{"compound": "Hf3Al2 intermetallic", "space_group": "P42/mnm", "system": "(100) facet, 15.0 Å thin film", "method": "PBEsol", "DOS within ~0.2 eV of EF [states/eV per atom]": 1.095}
{"compound": "scheelite-type O4ScV", "system": "Pt substituting for vanadium, 1 in every 4 substituted", "method": "r2SCAN+rVV10", "ΔE_sub [eV]": 8.94}
{"compound": "sodium cadmium tin bromide Na2CdSnBr6", "space_group": "R3", "method": "HSE06", "lattice constant a [angstrom]": 7.381, "c lattice constant [angstrom]": 19.91}
{"compound": "VNi2Zn intermetallic", "space_group": "P4/mmm", "system": "(110) facet, 9.0 Å thin film", "method": "r2SCAN+rVV10", "DOS within ~0.2 eV of EF [states/eV per atom]": 0.716}
{"compound": "V2CrMn intermetallic", "space_group": "Fm-3m", "method": "HISS", "DOS within ~0.2 eV of EF [states/eV per atom]": 0.623, "average vF [10⁵ m/s]": 4.851}
{"compound": "ordered AlP0.6As0.4", "space_group": "C2", "method": "PET-MAD-S 1.6 (machine-learned potential)", "Voigt–Reuss–Hill shear modulus [GPa]": 44.37, "isotropic Young's modulus in the Voigt–Reuss–Hill (VRH) scheme [GPa]": 110.9, "ν_VRH": 0.250, "Vickers hardness (empirical model) [GPa]": 6.700, "longitudinal sound velocity vl (polycrystalline) [km/s]": 6.747, "shear sound speed (polycrystalline) [km/s]": 3.895}
{"compound": "ordered In0.75Al0.25As", "space_group": "P3m1", "system": "(11-20) facet, 4.2 Å thin film", "method": "HISS", "electron affinity [eV]": 3.38}
{"compound": "uranium ruthenium carbide U2RuC2", "space_group": "I4/mmm", "system": "(001) facet, 18.5 Å thin film", "method": "LDA", "calculated band gap [eV]": 0.00}
{"compound": "barium calcium magnesium selenide BaCa2MgSe4", "space_group": "Cmcm", "system": "Cl substituting for Se (next to 4 Ca), 1 in every 16 substituted", "method": "HSE06", "calculated widest DOS gap near the Fermi level EF [eV]": 2.826, "calculated HOMO-LUMO energy gap ΔEHL [eV]": 0.000}
{"compound": "Bi2Ge2Se5", "space_group": "P-3m1", "system": "sheet, 1L", "method": "LDA", "VBM depth below vacuum [eV]": 5.70}
{"compound": "ScAuAg", "system": "(110) film, about 7 Å thick", "method": "r2SCAN", "electron work function [eV]": 4.12}
{"compound": "strontium silver telluride SrAg2Te2", "space_group": "P-3m1", "system": "(11-20) facet, 6.9 Å thin film", "method": "r2SCAN+rVV10", "surface energy per unit area [J m-2]": 0.53}
{"compound": "lithium zinc aluminum oxide LiZn2AlO4", "space_group": "I-42m", "system": "neutral Zn-site vacancy, 40-atom host supercell, chemical potentials taken from the elemental phases", "method": "vdW-DF", "remark": "doubtful: it includes the strain energy of another functional's geometry", "energy of formation [eV]": 6.30}
{"compound": "vanadium carbide V3C2", "space_group": "Cmcm", "method": "r2SCAN", "DOS within ~0.2 eV of EF [states/eV per atom]": 0.454}
{"compound": "Pt4Cu intermetallic", "space_group": "I4/m", "method": "optB86b-vdW", "DOS within ~0.4 eV of EF [states/eV per atom]": 1.128}
{"compound": "MnO", "space_group": "R-3m", "system": "neutral Mn vacancy, under -3.6% of biaxial strain in the (0001) plane, 28-atom cell", "method": "PBEsol", "average outward displacement of the defect's nearest neighbors [angstrom]": 0.225, "greatest distance moved by any host atom [angstrom]": 0.242}
{"compound": "AuCu", "space_group": "I41/amd", "system": "(100) surface, 11.3 Å film", "method": "HSE06", "electron work function [eV]": 4.52}
{"compound": "Gd2AgZn intermetallic", "space_group": "P4/mmm", "system": "(110) facet, 7.6 Å thin film", "method": "r2SCAN", "surface energy per unit area [J m-2]": 1.05}
{"compound": "Ti4WCo3 intermetallic", "space_group": "P4/mmm", "system": "(110) facet, 6.4 Å thin film", "method": "r2SCAN", "DOS within ~0.2 eV of EF [states/eV per atom]": 0.953}
{"compound": "IrSn4", "space_group": "Ccce", "system": "(010) surface, 5.7 Å film", "method": "PBEsol", "remark": "doubtful", "DOS within ~0.2 eV of EF [states/eV per atom]": 0.602}
{"compound": "pyrite-type GeN2", "system": "(110) facet, 9.9 Å thin film", "method": "WC", "electron work function [eV]": 5.00}
{"compound": "lanthanum palladium gold germanide La2PdAu3Ge4", "space_group": "P-4m2", "system": "In substituting for Ge (site 2 of 3), 1 in every 16 substituted", "method": "BEEF-vdW", "remark": "doubtful: it includes the strain energy of another functional's geometry", "ΔE_sub [eV]": -0.03}
{"compound": "LaAlGe", "space_group": "P63/mmc", "system": "neutral Al-on-Ge antisite, 48-atom cell", "method": "HSE06", "remark": "doubtful", "DOS within ~0.4 eV of EF [states/eV per atom]": 0.214}
{"compound": "chromium aluminum carbide Cr2AlC", "space_group": "R3m", "system": "Ti substituting for Cr (site 2 of 2), 1 in every 14 substituted", "method": "vdW-DF-cx", "DOS within ~0.4 eV of EF [states/eV per atom]": 0.834}